crystal & case & theory & remark & result \\
\hline
anatase TiO2 co-doped with 2 La and 1 W on Ti sites per 8 formula units & most stable configuration found, fully relaxed cell, P1 symmetry & r2SCAN+rVV10 & not checked against measurements; the anatase cell is probably only metastable; the anatase cell is partly reconstructed; another form of the cell is lower in this method & effective coordination number (ECN) of titanium 4.6 \\
germanium and titanium co-doped o-Hf0.5Zr0.5O2 (Pbcn), dopant contents 3.12% Ge and 3.12% Ti of cation sites & σ = 0, single SQS configuration, Hf15Zr15GeTiO64 & r2SCAN+rVV10 & - & effective CN of Ti 5.7; mean bond length at Ti sites 1.962 Å; effective CN of O 2.9; mean bond length at O sites 2.074 Å \\